Simulation summary

[r2SCAN+U] MnTaNbO6 [P21212]: conduction-band effective mass = 12.00 m_e
[DFT (r2SCAN)] monoclinic Ta₂Pd₆Pt [No. 12]: reflectance dip wavelength = 420 nm, R_min at the reflectivity dip = 53 %
[DFT (r2SCAN)] orthorhombic FeRhIr₄ [No. 47]: site-resolved magnetic moment (Fe) = 3.04 μ_B
[r2SCAN+rVV10] orthorhombic Pb₂As₃O₆Cl [No. 62]: in-plane me* = 1.4 m_e, electron effective mass for density of states calculations = 1.8 m_e, effective DOS Nc (T = 300 K) = 6.2e+19 per cm³, energy separation to the next conduction band = 0.00 eV, hole eff. mass = 2.3 m_e, in-plane effective mass of holes = 2.8 m_e
[DFT (r2SCAN)] trigonal SrSnWO₆ [No. 163]: zz component of the Sr electric-field-gradient tensor in its principal axis system = -0.86 ×10²¹ V/m², EFG asymmetry parameter η at the Sr site = 0.00, absolute value of the nuclear quadrupole coupling constant of strontium = 6.31 MHz, position of the highest-frequency peak in the strontium NQR spectrum = 1.05 MHz, zz component of the Sn electric-field-gradient tensor in its principal axis system = 2.26 ×10²¹ V/m², EFG asymmetry parameter η at the Sn site = 0.00
[hybrid DFT (HSE06)] tetragonal LaRhGeSi₂ [No. 107]: computed VBM–CBM gap = 0.00 eV
[DFT (r2SCAN)] orthorhombic BaPtGa₃ [No. 63]: ρλ along the worst axis = 29.7 ×10⁻¹⁶ Ω m²
[DFT (r2SCAN)] Ca(AsF6)2 [I-42d]: mn* parallel to the (001) plane = 1.2 m_e, electron effective mass me* along the c direction = 1.1 m_e
[hybrid DFT (HSE06)] MgNbMoO6 [P42nm]: computed VBM–CBM gap = 1.66 eV
[DFT (r2SCAN)] monoclinic Tl₃NpV₂S₆ [No. 12]: V/N = 22.9 Å^3/atom
[DFT (r2SCAN)] tetragonal Y₂Au₄ZnAl₃ [No. 115]: interband part of Im ε(ω) at a photon energy of 3 eV = 9.4, interband part of Im ε(ω) at a photon energy of 5 eV = 7.8
[DFT (r2SCAN)] rhombohedral YZn₁₇Al [No. 160]: optical dielectric constant (real part, 633 nm) = -14, imaginary permittivity ε″ at 633 nm = 38
[r2SCAN+rVV10] monoclinic Cs₄Rb₃AgCl₈ [No. 12]: mean Bader charge on cesium atoms = 0.85 e, mean Bader charge on rubidium atoms = 0.85 e, mean Bader charge on silver atoms = 0.63 e, mean Bader charge on chlorine atoms = -0.82 e
[DFT (r2SCAN)] tetragonal Ta₃Fe₂ [No. 123]: unscreened Drude plasma energy = 4.33 eV, minimum unscreened ħω_p over polarizations = 2.83 eV, lowest bulk plasmon energy = 21.08 eV, αs (opaque sample) = 40 %, daylight transmittance of a 10 nm film = 20 %, hyperbolic bandwidth = 0.00 eV
[hybrid DFT (HSE06)] monoclinic LaTiSi₂O₇ [No. 5]: computed VBM–CBM gap = 3.24 eV
[r2SCAN+rVV10] Ba6P3ICl2 [C2/m]: shortest Ba–P bond length = 3.13 Å, shortest Ba–Cl bond length = 3.42 Å, shortest Ba–I bond length = 3.54 Å
[hybrid DFT (HSE06)] La6PdTe5 [C2/m]: computed VBM–CBM gap = 0.00 eV
[DFT (r2SCAN)] orthorhombic Ca₃Pd₃Ga₈ [No. 71]: optical dielectric constant (real part, 633 nm) = -3.1, imaginary permittivity ε″ at 633 nm = 24
[DFT (r2SCAN)] rhombohedral Bi₂MgZrO₆ [No. 146]: V/N = 13.7 Å^3/atom
[r2SCAN+rVV10] laurionite-type Ba(OH)I: conduction-band effective mass = 0.60 m_e
[r2SCAN+rVV10] orthorhombic LiH₂At [No. 63]: first-neighbor distance r(H–H) = 0.75 Å, shortest Li–At bond length = 2.88 Å
[hybrid DFT (HSE06)] tetragonal HfS [No. 109]: computed lowest direct bandgap = 0.44 eV, computed E_gap with SO coupling = 0.15 eV, computed lowest direct energy gap with spin–orbit effects = 0.19 eV
[DFT (r2SCAN)] orthorhombic Ca₂AcCuS₄ [No. 63]: computed VBM–CBM gap = 1.54 eV
[DFT (r2SCAN)] tetragonal Ti₂AuAl₂ [No. 127]: unscreened Drude plasma energy = 2.37 eV, minimum unscreened ħω_p over polarizations = 1.83 eV, lowest bulk plasmon energy = 14.48 eV, αs (opaque sample) = 47 %, daylight transmittance of a 10 nm film = 23 %, hyperbolic bandwidth = 0.05 eV
[DFT (r2SCAN)] tetragonal CaFe₄Ge₆ [No. 121]: V/N = 15.8 Å^3/atom
[DFT (r2SCAN)] trigonal RbNaZn₂P₂ [No. 164]: modulus of elasticity in shear = 30.2 GPa, Young's modulus E = 73.4 GPa, Poisson ratio (ν) = 0.21, volumetric mass density = 3.64 g/cc, bulk modulus = 36.8 GPa, AU = 1.8
[DFT (r2SCAN)] orthorhombic CaYCuSeS₂ [No. 63]: mh* (∥ a) = 0.62 m_e, c-axis hole mass mh,c = 1.0 m_e, hole effective mass along the b axis = 11 m_e
[r2SCAN+rVV10] orthorhombic RbHgSnTe₃ [No. 63]: Fermi-level DOS including spin-orbit effects = 0.42 per eV per atom
[DFT (r2SCAN)] triclinic CsC₄O₃N₂H₄I [No. 2]: band-gap shift per unit pressure = 46.0 meV/GPa, computed ∂Eg/∂(ln V) = -0.51 eV, computed volume deformation potential of the minimum direct band gap = -0.32 eV, bulk modulus = 11.0 GPa
[DFT (r2SCAN)] hexagonal Ti₅Te [No. 189]: interband part of Im ε(ω) at a photon energy of 0.5 eV = 53, interband part of Im ε(ω) at a photon energy of 0.75 eV = 53, interband part of Im ε(ω) at a photon energy of 1 eV = 46, interband part of Im ε(ω) at a photon energy of 1.25 eV = 32, interband part of Im ε(ω) at a photon energy of 1.5 eV = 25, interband part of Im ε(ω) at a photon energy of 2 eV = 32
[DFT (r2SCAN)] tetragonal Cu₆TaVSe₈ [No. 115]: mean Bader charge on copper atoms = 0.37 e, mean Bader charge on tantalum atoms = 1.67 e, mean Bader charge on vanadium atoms = 1.36 e, mean Bader charge on selenium atoms = -0.66 e
[r2SCAN+U+rVV10] monoclinic CaCo₂Mn₄O₁₂ [No. 5]: E_VBM − E_VBM(opposite spin) = 0.45 eV, onset of opposite-spin states above the bottom of the conduction band = 0.52 eV